Simulation summary

Q: What does PBE0-D3(BJ)//ωB97X-D3(BJ) give for the gas-phase ion-pair formation e⁻ + Zr(SiH3)(NMe2)3 → Zr(SiH3)(NMe2)2⁻ + NMe2⁺ (rearranged) + e⁻ (remark: not checked against measurements)?
A: The reaction threshold energy from thermochemistry at 0 K is 9.16 eV.

Q: What does r2SCAN-D4//ωB97X-D3(BJ) give for the gas-phase ion-pair formation e⁻ + HfBr(NMe2)3 → HfBr(NMe2)2⁻ + NMe2⁺ (rearranged) + e⁻ (remark: not checked against measurements)?
A: The reaction threshold energy from thermochemistry at 0 K is 9.65 eV.

Q: What does CCSD(T)//ωB97X-D3(BJ) give for electron-impact ion-pair formation from gas-phase La(C(CH3)3)Cl$_2$, e⁻ + La(C(CH3)3)Cl$_2$ → LaCl$_2$⁻ + (CH3)3C⁺ + e⁻ (remark: not checked against measurements)?
A: The reaction threshold energy from thermochemistry at 0 K is 7.94 eV.

Q: What does CCSD(T)//ωB97X-D3(BJ) give for the gas-phase ion-pair formation e⁻ + Ga(MeCp)Me → Ga(MeCp)⁺ + CH3⁻ + e⁻ (remark: not checked against measurements)?
A: The reaction threshold energy from thermochemistry at 0 K is 8.20 eV.